DFT results

a 4-atom Zn cluster on bare monoclinic HfO2(-111), lowest form found, unreacted with the surface / r²SCAN+rVV10 (remark: this method missed its lab check) / energy per atom to break the cluster up completely into isolated adatoms on the surface: 0.25 eV / dissociation energy for loss of one atom as an isolated adatom: 0.26 eV / ΔE per atom relative to bulk metal: 0.90 eV / Eb = (E_slab + n E_atom − E_cluster/slab)/n: 0.78 eV / E_frag (2 + 2 atoms, fragments adsorbed): 0.73 eV
one added water molecule (whole or as two hydroxyls) in amorphous InGaZnO4 (cooled at 3 K/ps), at a site beside a void where it rests at charge 0 as two hydroxyls, with O bonded to Zn at 2.17 Å, In at 2.21 Å, Ga at 2.31 Å, and O bonded to Ga at 1.99 Å, In at 2.15 Å / DD-PBE0 (remark: a learned potential made the glass; not checked against measurements, and a related check on crystals missed; one site in one model) / energy of two hydroxyls relative to the intact molecule: -0.35 eV